DFT results

formula, symmetry, system, method, result
V3MnGa2C2, P3m1, "Cr substituting for Mn, 1 in 4", GGA-PBEsol, substitution energy 0.1 eV
trigonal tellurium, -, "(0001)-oriented surface, 11.9 Å thick film", SevenNet-l3i5 (machine-learned potential), surface energy γ 0.2 J m-2
cubic NbBaO3, -, "rhodium atom occupying a niobium lattice site, 1 of 7 replaced", GGA-PBEsol, a-axis lattice constant 4.059 Å; average bond length at the dopant site (6 nearest neighbors) 2.041 Å; volume change per atom -0.987 %
Zn2NiScY2, "P2/m, no. 10", -, vdW-DF-cx, density of states within about 0.4 eV of the Fermi energy 0.765 states/eV per atom